Calculated properties

Task: estimate the DFT-PBEsol result for diffusion of the pair of substitutional Al and a vacancy on Ni sites along the (011) twin boundary in MnP-type NiSi (remark: not checked against measurements; a path might leave an antisite behind).
Answer: migration barrier (along [100]) 2.11 eV, migration barrier (along [01-1]) 2.15 eV, migration barrier in the easiest direction minus the bulk's -0.07 eV and migration barrier in the easiest direction minus the bulk's, plus the segregation energy -0.81 eV

Q: What does HISS give for interstitial H in amorphous In-Ga-O with an In/Ga atomic ratio of 3/1 (sample #5 (180 atoms), Fermi level at the CBM, relative to ½H2) (remark: a learned potential made the glass; not checked against measurements)?
A: The formation energy at the most stable site (charge +1) is -1.12 eV and the formation energy at the most stable site (charge -1, counting only the hydride at -1) is 0.56 eV.

Q: What does r2SCAN+rVV10 give for a freestanding ZrO2 membrane with (001) faces and 6 cation layers, derived from the polar oIII polymorph (Pca2_1) (polar c axis, 1 × 2 in-plane cell, 2 OH⁻/H⁺ pairs (OH⁻ added to the positive face, H⁺ to the negative face), 1 substitutional Y_Zr and 1 interstitial H per 53 Å² cell, dopants at the negative face in its outermost cation layer) (remark: this method missed its lab check)?
A: The segregation energy from the film's middle (negative if favorable) is -1.390 eV per Y.

Q: What does HSE06-D3(BJ)//r2SCAN+rVV10 give for the reaction O-Y(C5H5)2* + H2O → O-Y(C5H5)(OH)* + CpH (co-reactant's ligand exchange; following O-H* + YCp3 → O-Y(C5H5)2* + CpH; the grafted Y is bonded to one O and one OH of the surface) on hydroxylated bixbyite Y2O3(111) (3.1 bridging OH nm⁻²) (1.94 nm² simulation cell) (remark: not checked against measurements)?
A: The adsorption energy before reaction (negative if bound) is -1.06 eV, the reaction energy (from the separated reactants to the separated products) is 0.22 eV, the reaction energy (from the separated reactants to the separated products, at the best site found) is -0.09 eV, the reaction energy (from the separated reactants to the adsorbed products, before desorption) is -0.34 eV and the desorption energy of the gaseous product is 0.56 eV.

Task: estimate the LAK on r2SCAN geometries result for BAs (F-43m) with S on 6.25% of the As sites (2.3×10²¹ cm⁻³) (periodic array of neutral dopants, at the undoped r2SCAN lattice, no spin-orbit coupling) (remark: not checked against measurements).
Answer: dopant scattering potential for electrons (rms matrix element times cell volume, between states 1.31 Å⁻¹ apart and 0.22 eV from the band edge) 14 eV Å³

Q: What does HSE06-D3(BJ)//r2SCAN+rVV10 with a ωB97M-V cluster correction give for the reaction NH2(g) + H* → NH3(g) (abstraction by a radical) at a surface C atom on 4H-SiC(000-1) with an adlayer of H (computational cell spanning 0.98 nm^2) (remark: r2SCAN+rVV10 missed its lab check on barriers)?
A: The activation barrier (from the adsorbed state) is 0.30 eV, the transition-state energy (relative to the separated reactants) is 0.16 eV, the reverse barrier (from the adsorbed products) is 0.73 eV and the overall barrier (largest rise from any state to a later one, desorption included) is 0.30 eV.

Q: What does HSE06 at r2SCAN's lattice give for a sulfur–nitrogen defect pair (S_O–N_O) in zinc(II) oxide (charge +2, C1 symmetry, local vibrational mode: the highest of 4, shared by the defect's S and N) (remark: its lab check passed, but had no case like this)?
A: The harmonic wavenumber is 816 cm-1.

Q: What does LAK on r2SCAN geometries give for an O atom (bonded to 4 Zn; 2.71 Å from the defect) at an O vacancy (charge 0; the missing O was bonded to 4 Zn; nearest metals Zn at 1.4 Å, Zn at 1.4 Å, Zn at 1.7 Å, Zn at 3.1 Å and Zn at 3.4 Å) in amorphous Ga-Zn oxide (Ga:Zn = 1:2) (remark: such values missed their lab check; a learned potential made the glass)?
A: The quadrupole coupling C_Q of ¹⁷O is -1.82 MHz.

Task: estimate the PBEsol on HSE06 geometries result for W on Hf's site next to interstitial O in HfZrO4 (Pc) (polar orthorhombic phase, Hf and Zr in alternate (001) planes, charge -1, spin 1/2, about C1 symmetry, nucleus: W with 7 O at 1.85 to 2.24 Å, part of the defect and with the most spin) (remark: transition-metal guests' couplings missed their lab check; the orbital term is left out, and may be large; the isotropic part lacks core polarization).
Answer: axial ¹⁸³W hyperfine coupling b (A∥ = a + 2b) -32.6 MHz

Q: What does ωB97M-V with measured sublimation enthalpies and rev-vdW-DF2's formation energy of the solid give for the reaction ScCp3(g) + 1/2 Si2H6(g) → ScSi(s) + 3 CpH(g) (remark: this method missed its lab check)?
A: The reaction enthalpy at 298 K is 1.35 eV.

Task: estimate the HSE06 on r2SCAN+rVV10 geometries result for tetragonal (P42/nmc) Hf0.5Zr0.5O2 with Ho on 18.8% of the cation sites and compensating vacancies on 4.69% of the O sites (stress-free, one quasi-random Hf13Zr13Ho6O61 cell) (remark: not checked against measurements; the polar phase is strongly distorted; a more distorted form of the stress-free polar phase is lower; the tetragonal cell is distorted, and is tetragonal only on average; nearer to cubic than to tetragonal; 4f levels left out).
Answer: highest filled level relative to the polar Pca21 phase's (aligned at the anions) -0.02 eV and lowest empty level relative to the polar Pca21 phase's (aligned at the anions) 0.24 eV

Q: What does r2SCAN + T-matrix and Boltzmann transport give for interstitial P in zinc-blende GeSi (F-43m) (ordered model, charge -1, no free-carrier scattering, 1e20 defects/cm³, 300 K, relaxation-time approximation) (remark: this method missed its lab check on dopants that give free carriers; the real, disordered material conducts heat much less well)?
A: The phonon frequency (below which 50% of the heat is carried) is 2.3 THz and the phonon mean free path (below which 50% of the heat is carried) is 89 nm.

Task: estimate the LAK on r2SCAN geometries result for a Ga atom (bonded to 4 O; 3.21 Å from the defect) at interstitial H (charge +1; as a hydroxyl; nearest metals Zn at 2.6 Å, In at 2.6 Å, In at 2.7 Å, Zn at 2.9 Å and Ga at 3.2 Å) in non-crystalline InGaZnO4 formed by cooling at 270 kelvin per picosecond (remark: such values missed their lab check; a learned potential made the glass; includes a lasting rearrangement of the glass).
Answer: quadrupole coupling C_Q of ⁷¹Ga 11.4 MHz

Q: What does binary-encounter-Bethe (BEB) theory on G0W0 levels//ωB97X-D3(BJ) give for gaseous SF5Br (name: bromopentafluorosulfur) (remark: not checked against measurements)?
A: The total electron-impact ionization cross section at 12 eV is 0.0281 Å², the total electron-impact ionization cross section at 15 eV is 0.680 Å², the total electron-impact ionization cross section at 20 eV is 2.36 Å², the total electron-impact ionization cross section at 30 eV is 5.95 Å², the total electron-impact ionization cross section at 50 eV is 9.78 Å² and the total electron-impact ionization cross section at 70 eV is 11.3 Å².

Task: estimate the rev-vdW-DF2 result for Al(N(CH3)2)2I adsorbed on Al/Cu-terminated θ-CuAl2(101).
Answer: shortest bond from adsorbate Al to surface Cu 2.39 Å, shortest bond from adsorbate Al to surface Al 2.84 Å, shortest bond from adsorbate N to surface Al 1.99 Å, longest Al-N bond length within the adsorbate 2.00 Å, longest C-N bond length within the adsorbate 1.49 Å and Al-I bond length within the adsorbate 2.55 Å

Task: estimate the r2SCAN+rVV10 result for a shorted capacitor of polar (Pca21) Hf0.5Zr0.5O2 (001) on Ti-ended TiN(111) and under Nb-ended NbN(111) (8 cation planes thick, ordered alloy, rock-salt TiN and rock-salt NbN strained to fit the film, abrupt single-domain model, polarization counted from cubic fluorite, polarized toward the top interface, planes counted from the interface that the polarization points away from) (remark: not checked against measurements; an electrode reconstructed).
Answer: density of states at the Fermi level in cation plane 1 0.21 per eV per cation, density of states at the Fermi level in cation plane 2 0.013 per eV per cation, density of states at the Fermi level in cation plane 3 0.0020 per eV per cation, density of states at the Fermi level in cation plane 4 0.00044 per eV per cation, density of states at the Fermi level in cation plane 5 0.0018 per eV per cation and density of states at the Fermi level in cation plane 6 0.019 per eV per cation

Q: What does HSE06 on r2SCAN geometries give for an O atom (neighbours Ga at 1.83 Å (which has 4 O), Ga at 1.89 Å (4 O), Zn at 2.18 Å (5 O), In at 2.50 Å (6 O); 3.86 Å from the defect) at an O vacancy (charge +2; the missing O was bonded to 3 Ga; nearest metals Ga at 1.9 Å, Ga at 2.1 Å, Ga at 2.4 Å, Ga at 3.3 Å and Ga at 3.3 Å) in In-Ga-Zn oxide (amorphous, 1:3:2 metal atomic ratio) (remark: such values missed their lab check; a learned potential made the glass; includes a lasting rearrangement of the glass)?
A: The quadrupole coupling C_Q of ¹⁷O is 3.16 MHz and the field-gradient asymmetry η is 0.40.

Task: estimate the rev-vdW-DF2 result for an ordered monolayer of the amine C18H39N (R-NH2 → RNH2*, R = octadecyl) on clean Al(111) (3.63 × 10¹⁴ molecules/cm², 1 per cell) (remark: not checked against measurements; a thicker slab binds a little more weakly).
Answer: reaction energy per molecule (from the uncoated surface and the gas, negative if favourable) -2.19 eV and reaction energy per area (from the uncoated surface and the gas, negative if favourable) -7.9 eV/nm²

Q: What does transition-state theory on rev-vdW-DF2//r2SCAN+rVV10 give for the etch step (*Ge)2(*GeF)GeF + H2O(g) + H2O(g) → (*Ge)2(*GeF)Ge(OH) + HF(g) + H2O(g) (H2O replacing F, with a second H2O as the proton's relay) on F-terminated Ge(100)-(2×1) (one F per dimer atom) (lateral cell size: 1.28 nm²) (remark: r2SCAN+rVV10 missed its lab check on barriers; the products lie above the transition state)?
A: The log10 of the rate constant of crossing the barrier in s⁻¹ (from the adsorbed state, 25 °C) is 9.1, the log10 of the rate constant of crossing the barrier in s⁻¹ (from the adsorbed state, 250 °C) is 10.3 and the log10 of the rate constant of crossing the barrier in s⁻¹ (from the adsorbed state, 600 °C) is 10.8.

Q: What does transition-state theory on PBEsol give for a single Mn adatom at an A step (with a square microfacet) of Pd(111) (remark: the same calculation in r2SCAN+rVV10 missed its lab check on barriers)?
A: The rate per path of descending the step by a hop (25 °C) is 300 s⁻¹, the rate per path of descending the step by a hop (100 °C) is 29000 s⁻¹, the rate per path of descending the step by a hop (250 °C) is 5.3e+06 s⁻¹ and the rate per path of descending the step by a hop (400 °C) is 9.5e+07 s⁻¹.

Task: estimate the DFT (r2SCAN) result for the polar Pca2₁ phase of HfO2 with 6.25 cat.% Y and compensating vacancies on 1.56% of O sites (polar-phase (001) in-plane lattice, ε_∥ = -2%, this phase in its lowest-energy epitaxial orientation, single quasirandom Hf30Y2O63 supercell) (remark: not checked against measurements).
Answer: energy relative to the polar Pca21 film -23.8 meV per formula unit

Task: estimate the r2SCAN on HSE06 geometries result for Fe on Ga's site next to O on N's site in wurtzite GaN (P63mc) (charge 0, spin 2, about Cs symmetry, nucleus: O with 3 Ga at 1.96 to 1.98 Å and 1 Fe at 2.20 Å, part of the defect, 2.2 Å from the atom with the most spin).
Answer: quadrupole coupling eQVzz/h of ¹⁷O 2.71 MHz and net spin on the atom (in its Voronoi cell) 0.048 electrons

Task: estimate the ωB97M-V//r2SCAN+rVV10 result for the reaction Mn* + Cl* + CH3COOH(g) → Mn(CH3COO)* + HCl(g) at a top Mn atom (originally bonded to 5 Cl) on (10-14) MnCl2 (in-plane supercell area: 1.58 nm2) (remark: not checked against measurements).
Answer: reaction energy of the ligand's uptake 0.04 eV

Q: What does LAK on r2SCAN geometries give for GaP (F-43m) with Mg on 6.25% of the Ga sites (1.5×10²¹ cm⁻³) (periodic array of neutral dopants, at the undoped r2SCAN lattice, no spin-orbit coupling) (remark: the same calculation in HSE06 missed its lab check)?
A: The optical effective mass of the holes is 0.562 m_e and the unscreened plasma energy is 1.95 eV.